{"formula": "ScNiSn", "sg": "No. 62", "case": "(101)-oriented surface", "xc": "RPBE", "E_ads(dissociated CH4, adjacent fragments, RPBE) [eV]": 0.19}
{"formula": "Ta2GaC MAX phase", "xc": "r²SCAN", "magnetic moment [μB/atom]": 0.00}
{"formula": "TiNiGe", "sg": "No. 62", "xc": "BEEF-vdW", "calculated density [g/cm^3]": 7.02, "D(EF) [per eV per atom]": 0.15, "observed": "density 7.11 g/cm³ (NiTiSi type, 293 K, X-ray density, X-ray diffraction)"}
{"formula": "Sr2CaTeO6", "sg": "No. 148", "xc": "PBEsol", "calculated density [g/cm^3]": 5.27}
{"formula": "Ca2CdBr6", "sg": "No. 148", "xc": "r²SCAN, averaged at 300 K", "average hole effective mass [m0]": 1.74}
{"formula": "Mo2N3", "sg": "C2/m", "case": "(13-1) surface", "xc": "r²SCAN", "surface energy σ [J/m²]": 2.64}
{"formula": "InAs strained by +0.9% and capped with GaIn3As2Sb2, cation layer first", "xc": "PBEsol", "magnitude of the lattice strain in the barrier layer [%]": 0.919}
{"formula": "LaCoGe", "sg": "P4/nmm", "case": "(001) surface", "xc": "r²SCAN+rVV10", "surface energy σ [J/m²]": 0.58}
{"formula": "zirconium nitride fluoride (ZrNF)", "sg": "No. 129", "xc": "r²SCAN+D4", "ΔEf [eV per atom]": -2.79}
{"formula": "Ba3Gd2Y2O9", "sg": "R3", "xc": "r²SCAN", "ΔEf [eV per atom]": -3.42}
{"formula": "Nb2O4BrCl", "sg": "Pmn21", "case": "(010) surface", "xc": "r²SCAN", "ionization potential (semilocal DFT) [eV]": 7.82, "semilocal EA [eV]": 5.73}
{"formula": "Cu3Au-type La3In", "case": "(111)-oriented surface", "xc": "PBE", "electron work function [eV]": 3.05}
{"formula": "Cu2O (dopant: Mg, doping density: 10^17.5/cm³, growth: 890 °C at anion share 1)", "xc": "r²SCAN", "acceptor depth [eV]": 0.145}
{"formula": "Li2CdGeS4", "sg": "Pmn21", "xc": "r²SCAN", "calculated density [g/cm^3]": 3.18, "energy above the convex hull of competing phases [meV/atom]": -11, "atomization energy per atom [eV per atom]": 3.49}
{"formula": "TlCa2BiO6", "sg": "R3", "xc": "HSE06", "calculated VBM–CBM gap [eV]": 2.74}
{"formula": "Y2MgSe4 spinel", "xc": "HSE06", "calculated VBM–CBM gap [eV]": 2.18}